The reaction O-H* + SiH3(NSi2H6) → O-SiH3* + disilazane on methylated amorphous SiO2 with 2.8 × 10¹⁴ Si-CH3/cm² and 1.4 × 10¹⁴ OH/cm² (SiOCH model) (at a gas pressure of 10 Pa, in a 1.45 nm² simulation cell) was studied in transition-state theory on ωB97M-V//r²SCAN+rVV10 (remark: r2SCAN+rVV10 missed its lab check on sticking probabilities; one patch of a glass that a learned potential made; the slab may have a lower form), where its Arrhenius activation energy referenced to the adsorbed state at 250 °C equals 1.01 eV, its log10 of the surface reaction rate constant relative to the adsorbed state, k in s⁻¹, T = 250 °C equals 1.5, its log10(k_−1/s⁻¹) for the reverse step at 250 °C equals -2.4 and its log10 of the reaction probability at 250 °C equals -10.2. The reaction O-H* + MoCl5 → O-MoCl4* + HCl at a full inhibitor layer of aniline (bound by aniline + OH* → C6H6N* + H2O; 2.3 per nm²) on hydroxylated (-111) surface of monoclinic ZrO2, with 4.5 bridging OH groups per nm² (at a gas pressure of 10 Pa, in a 1.33 nm² simulation cell) was studied in transition-state theory on r²SCAN+rVV10 (remark: not checked against measurements; from a constrained structure, not a true saddle; with estimated vibrations), where its Arrhenius activation energy referenced to the adsorbed state at 400 °C equals 1.38 eV, its log10 of the prefactor of the reaction from the adsorbed state in s⁻¹ at 400 °C equals 13.1, its log10 of the surface reaction rate constant relative to the adsorbed state, k in s⁻¹, T = 400 °C equals 2.7, its log10(k_−1/s⁻¹) for the reverse step at 400 °C equals 10.6 and its log10 of the reaction probability at 400 °C equals -0.1. Within transition-state theory on rev-vdW-DF2//r²SCAN+rVV10, the reaction Mo(MeCp)(CO)2(NO) → O* + C8H7MoNO2* (Mo(MeCp)(CO)2(NO) = dicarbonyl(methylcyclopentadienyl)(nitrosyl)molybdenum) at a full inhibitor layer of acetylacetone (enol) (bound by Hacac → C5H7O2* + ½ H2; 2.7 per nm²) on pristine W(110) (at a gas pressure of 10 Pa, in a 1.48 nm² simulation cell) (remark: not checked against measurements; from a constrained structure, not a true saddle; the top may be a constrained point on the way into the layer; with estimated vibrations) is found to have an Arrhenius activation energy referenced to the adsorbed state at 250 °C of 0.89 eV, a log10 of the surface reaction rate constant relative to the adsorbed state, k in s⁻¹, T = 250 °C of 0.7 and a log10 of the reaction probability at 250 °C of -13.5. Within transition-state theory on optB88-vdW//r²SCAN+rVV10, the reaction [CH3O3S]* + Mo(CO)6 → [CH3O3S]Mo(CO)5* + CO at a full inhibitor layer of methanesulfonic acid (bound by MeSO3H + NH2* → CH3SO3* + NH3; 3.4 per nm²) on amorphous Si3N4 with 4.3 NH2 and 4.3 NH per nm² (1.16 nm² cell, gas at 10 Pa) (remark: not checked against measurements; its edge-sharing tetrahedra may be unusually reactive; one patch of a glass that a learned potential made; the slab has a lower form; with estimated vibrations) is found to have an Arrhenius activation energy referenced to the adsorbed state at 250 °C of 1.27 eV, a log10 of the surface reaction rate constant relative to the adsorbed state, k in s⁻¹, T = 250 °C of 0.7, a log10(k_−1/s⁻¹) for the reverse step at 250 °C of 11.0 and a log10 of the reaction probability at 250 °C of -9.2. The reaction O-H* + MoO2Cl2 → O-MoO2Cl* + HCl at a full inhibitor layer of acetylacetone (enol) (bound by Hacac + OH* → C5H7O2* + H2O; 3.6 per nm²) on amorphous Al2O3 with 7.2 OH per nm² (1.11 nm² cell, gas at 10 Pa) was studied in transition-state theory on r²SCAN+rVV10 (remark: not checked against measurements; one patch of a glass that a learned potential made; the slab has a lower form; with estimated vibrations), where its Arrhenius activation energy referenced to the adsorbed state at 400 °C equals 1.06 eV, its log10 of the prefactor of the reaction from the adsorbed state in s⁻¹ at 400 °C equals 12.1, its log10 of the surface reaction rate constant relative to the adsorbed state, k in s⁻¹, T = 400 °C equals 4.2, its log10(k_−1/s⁻¹) for the reverse step at 400 °C equals 10.7, its Arrhenius activation energy for desorption of the gaseous product at 400 °C equals 0.37 eV and its log10 of the frequency factor for desorption of the gaseous product in s⁻¹ at 400 °C equals 15.3. The reaction [C2H3O2]* + HfCl4 → Cl* + [C2H3O2]HfCl3* at a full inhibitor layer of acetic acid (bound by AcOH → C2H3O2* + ½ H2; 6.7 per nm²), less one molecule per cell, on pristine Cu(111) (at a gas pressure of 10 Pa, in a 1.48 nm² simulation cell) was studied in transition-state theory on r²SCAN+rVV10 (remark: not checked against measurements; a higher saddle may lie on the way; from a constrained structure, not a true saddle; with estimated vibrations), where its Arrhenius activation energy referenced to the adsorbed state at 250 °C equals 0.59 eV, its log10 of the prefactor of the reaction from the adsorbed state in s⁻¹ at 250 °C equals 13.1, its log10 of the surface reaction rate constant relative to the adsorbed state, k in s⁻¹, T = 250 °C equals 7.5, its log10(k_−1/s⁻¹) for the reverse step at 250 °C equals 11.1 and its log10(forward TOF / s⁻¹) at 250 °C, without the back reaction equals 4.1. Within transition-state theory on optB88-vdW//r²SCAN+rVV10, the reaction AlEt3 → C6H14Al* + H* (by C-H scission; AlEt3 = triethylaluminium) on pristine Mo(110) (at a gas pressure of 10 Pa, in a 1.12 nm² simulation cell) (remark: r2SCAN+rVV10 missed its lab check on sticking probabilities; a lower path may exist; with estimated vibrations) is found to have an Arrhenius activation energy referenced to the adsorbed state at 250 °C of 0.41 eV, a log10 of the surface reaction rate constant relative to the adsorbed state, k in s⁻¹, T = 250 °C of 9.1, a log10(k_−1/s⁻¹) for the reverse step at 250 °C of 0.2 and a log10 of the reaction probability at 250 °C of 0.0. Within transition-state theory on optB88-vdW//r²SCAN+rVV10, the reaction RuCp2 → C10H9Ru* + H* (by C-H scission, on the surface's metal atoms; RuCp2 = bis(cyclopentadienyl)ruthenium) at a full inhibitor layer of bis(dimethylamino)dimethylsilane (bound by SiMe2(NMe2)2 → SiC4H12N* + C2H6N*; 1.1 per nm²) on bare TiN(100) (1.78 nm² cell, gas at 10 Pa) (remark: not checked against measurements; its electronic state is in doubt; with estimated vibrations) is found to have an Arrhenius activation energy referenced to the adsorbed state at 250 °C of 1.73 eV and a log10 of the surface reaction rate constant relative to the adsorbed state, k in s⁻¹, T = 250 °C of -3.9. The reaction [C2H3O2]* + TiCl4 → Cl* + [C2H3O2]TiCl3* at a full inhibitor layer of acetic acid (bound by AcOH → C2H3O2* + ½ H2; 7.6 per nm²), less one molecule per cell, on pristine Ru(0001) (at a gas pressure of 10 Pa, in a 1.57 nm² simulation cell) was studied in transition-state theory on rev-vdW-DF2//r²SCAN+rVV10 (remark: not checked against measurements; from a constrained structure, not a true saddle; with estimated vibrations), where its Arrhenius activation energy referenced to the adsorbed state at 250 °C equals 0.53 eV, its log10 of the surface reaction rate constant relative to the adsorbed state, k in s⁻¹, T = 250 °C equals 7.5, its log10(k_−1/s⁻¹) for the reverse step at 250 °C equals 0.4 and its log10(forward TOF / s⁻¹) at 250 °C, without the back reaction equals 0.1. Within transition-state theory on r²SCAN+rVV10, the reaction Si-H* + MoCl5 → Si-Cl* + MoHCl4 on dimerized Si(100)-(2×1) surface saturated with one H atom per dimer atom (at a gas pressure of 10 Pa, in a 1.18 nm² simulation cell) (remark: this method missed its lab check on sticking probabilities) is found to have an Arrhenius activation energy referenced to the adsorbed state at 250 °C of 0.68 eV, a log10 of the prefactor of the reaction from the adsorbed state in s⁻¹ at 250 °C of 12.0, a log10 of the surface reaction rate constant relative to the adsorbed state, k in s⁻¹, T = 250 °C of 5.5, a log10(k_−1/s⁻¹) for the reverse step at 250 °C of 7.3 and a log10 of the reaction probability at 250 °C of -4.9. The reaction OH* + BuSH → SBu* + H2O (BuSH = butanethiol) on non-crystalline Ta2O5 with 4.7 surface OH groups per square nanometer (at a gas pressure of 10 Pa, in a 1.27 nm² simulation cell) was studied in transition-state theory on ωB97M-V//r²SCAN+rVV10 (remark: r2SCAN+rVV10 missed its lab check on sticking probabilities; a lower path may exist; one patch of a glass that a learned potential made; the slab has a lower form), where its Arrhenius activation energy referenced to the adsorbed state at 250 °C equals 1.24 eV, its log10 of the surface reaction rate constant relative to the adsorbed state, k in s⁻¹, T = 250 °C equals 0.4, its log10(k_−1/s⁻¹) for the reverse step at 250 °C equals 5.6 and its log10 of the reaction probability at 250 °C equals -6.3. Within transition-state theory on optB88-vdW//r²SCAN+rVV10, the reaction O-H* + Hf(NMe2)4 → O-Hf(NMe2)3* + HNMe2 (Hf(NMe2)4 = tetrakis(dimethylamido)hafnium) at a full inhibitor layer of aniline (bound by aniline + OH* → C6H6N* + H2O; 4.3 per nm²), less one molecule per cell, on non-crystalline InGaZnO4 with 6.9 surface OH groups per square nanometer (at a gas pressure of 10 Pa, in a 1.16 nm² simulation cell) (remark: not checked against measurements; one patch of a glass that a learned potential made; the slab has a lower form; with estimated vibrations) is found to have an Arrhenius activation energy referenced to the adsorbed state at 250 °C of 0.85 eV, a log10 of the surface reaction rate constant relative to the adsorbed state, k in s⁻¹, T = 250 °C of 0.8, a log10(k_−1/s⁻¹) for the reverse step at 250 °C of 7.0 and a log10 of the reaction probability at 250 °C of -8.1. The reaction OH* + aniline → NHPh* + H2O on native copper oxide modeled as Cu2O(100) with 5.6 bridging OH nm⁻² (at a gas pressure of 10 Pa, in a 1.43 nm² simulation cell) was studied in transition-state theory on optB88-vdW//r²SCAN+rVV10 (remark: r2SCAN+rVV10 missed its lab check on sticking probabilities), where its Arrhenius activation energy referenced to the adsorbed state at 250 °C equals 0.57 eV, its log10 of the surface reaction rate constant relative to the adsorbed state, k in s⁻¹, T = 250 °C equals 6.7, its log10(k_−1/s⁻¹) for the reverse step at 250 °C equals 6.6 and its log10 of the reaction probability at 250 °C equals -3.0. Within transition-state theory on HSE06-D3(BJ)//r²SCAN+rVV10, the reaction O-H* + HfCl4 → O-HfCl3* + HCl at a full inhibitor layer of pyridine (bound by pyridine + H* → C5H6N*; 1.4 per nm²), less one molecule per cell, on non-crystalline TiO2 with 4.1 surface OH groups per square nanometer (at a gas pressure of 10 Pa, in a 1.46 nm² simulation cell) (remark: not checked against measurements; one patch of a glass that a learned potential made; with estimated vibrations) is found to have an Arrhenius activation energy referenced to the adsorbed state at 250 °C of 1.45 eV, a log10 of the surface reaction rate constant relative to the adsorbed state, k in s⁻¹, T = 250 °C of -0.8, a log10(k_−1/s⁻¹) for the reverse step at 250 °C of 10.2, an Arrhenius activation energy for desorption of the gaseous product at 250 °C of 0.40 eV, a common logarithm of k_des in s⁻¹ for the volatile product at 250 °C of 11.9 and a log10 of the reaction probability at 250 °C of 0.0.